First-principles data

1. clean (111) surface of iridium, surface Ir atom (bonded to 9 Ir, and to Al of the adsorbate; level with the adsorbate-free surface's top heavy atom) beside intact adsorbed AlMe2(OiPr), coverage 0.98 per nm²: RPBE ΔSCF on r²SCAN+rVV10 geometries (remark: its lab check passed, but had no case like this; partly dissociated, with a bond stretched by over 18%) Ir 4f7/2 core-level binding energy (CLBE, Fermi-level reference, aligned to one measured peak) 60.29 eV, iridium 4f7/2 core-electron binding energy shift (ΔCEBE) from the same level in the substrate -0.51 eV